Simulation summary

According to HSE06, a (110) slab of tetragonal PbSSe2Sn2 (No. 139) (14.8 Å film) has an ionization energy of 3.99 eV.
According to rVV10, a two-dimensional structure of trigonal GeI6Mn2 (No. 162) (2 layers) (remark: not the ground state) has an ionization energy of 5.66 eV.
According to LDA, a sheet of Pt2SSe3 (Pm) (2 layers) (remark: doubtful) has an ionization energy of 5.50 eV.
According to LDA, a two-dimensional structure of monoclinic Br2ISc (No. 12) (1 layer) has an ionization energy of 6.76 eV.
At the r²SCAN level, a (11-20) slab of rhombohedral Al2PSb (No. 160) (10.3 Å film) shows an ionization energy of 5.20 eV.
At the HSE06 level, the (100) surface of YRhBi2 (P4/nmm) (4.5 Å film) shows an ionization energy of 4.22 eV.
At the HSE06 level, a (100) slab of monoclinic Br2Cl4Cs2Hf (No. 12) (6.4 Å film) shows an ionization energy of 6.79 eV.
According to LDA, a sheet of As2O3 (P21) (1 layer) has an ionization energy of 6.28 eV.
At the MGGAC level, the (100) surface of Tl2CdGeS4 (I-42m) (7.7 Å film) shows an ionization energy of 6.56 eV.
At the LDA level, a (010) slab of orthorhombic Al2As5GaIn2 (No. 44) (6.2 Å film) shows an ionization energy of 5.17 eV.
According to PBEsol, a (11-20) slab of rhombohedral AuCsF6 (No. 148) (11.9 Å film) has an ionization energy of 8.69 eV.
At the PBEsol level, a (100) slab of α-O5V2 (No. 59) (7.1 Å film) shows an ionization energy of 7.63 eV.
At the WC level, a (010) slab of orthorhombic Al2As3B (No. 44) (22.8 Å film) shows an ionization energy of 4.61 eV.
At the LDA level, a (0001)-oriented film of Ge3N4 (about 8 Å thick, with P for the outermost N) shows an ionization energy of 5.84 eV.
At the HSE06 level, a (11-20) slab of rhombohedral Al3InP2Sb2 (No. 160) (4.2 Å film) shows an ionization energy of 5.87 eV.
At the PBEsol level, the (100) surface of RbZnInAs2 (C2/m) (6.7 Å film) shows an ionization energy of 3.51 eV.